Calculated properties

- trigonal InGaAsSb in P3m1, (11-20) in-plane biaxial strain of -0.75%: LDA energy relative to the unstrained cell 1.139 meV/atom, mean in-plane stress, positive in tension -0.861 GPa
- Li2RaSiSe4 in I-42m: HISS bulk modulus 38 GPa
- Pt4Au in C2/m: PBEsol density of states within about 0.2 eV of the Fermi level 1.430 states/eV per atom
- hexagonal GaPdBa in P-6m2: PBEsol resistivity times mean free path, ρλ (mean over directions) 14.56 10⁻¹⁶ Ω m², resistivity times mean free path, ρλ (in the basal plane) 13.73 10⁻¹⁶ Ω m², resistivity times mean free path, ρλ (along c) 16.58 10⁻¹⁶ Ω m², Poisson's ratio (Hill average) 0.422, longitudinal speed of sound in a polycrystal 3.070 km/s, transverse speed of sound in a polycrystal 1.127 km/s
- Cd2Zn in C2/m: PBEsol lowest optical phonon at the zone centre (negative if imaginary) 39.69 cm⁻¹
- orthorhombic Ga2InGe in Pmmm: HSE06 computed band gap 0.00 eV
- cubic NiMnTaTi in F-43m, (001) in-plane biaxial strain of +0.5%: HSE06 volume 13.7 Å³/atom
- ceria (CeO2) in Fm-3m, (001) in-plane biaxial strain of +1%: HSE06 computed band gap 3.41 eV; vs expt.: unstrained CeO2 (cubic, Fm-3m): band gap = 3.2 eV
- pyrite-type GeN2, under biaxial strain of +1.5% in the (001) plane, other dimensions fixed: PBEsol energy relative to the unstrained cell 7.333 meV/atom, mean in-plane stress, positive in tension 8.744 GPa
- tetragonal Ir2RbAs2 in I4/mmm: HSE06 density of states within about 0.2 eV of the Fermi level 0.214 states/eV per atom
- tetragonal TiBaLi2O4 in I-42m: PBEsol+DMFT largest lasting moment of a d shell in the paramagnet 0.028 μB, largest instantaneous moment of a d shell 1.223 μB
- Tl2VF6 in Fm-3m: PBEsol+SOC (remark: doubtful: the average over energy may be far from the value at the Fermi level itself, and can even change the other way) density of states within about 0.2 eV of the Fermi level 0.865 states/eV per atom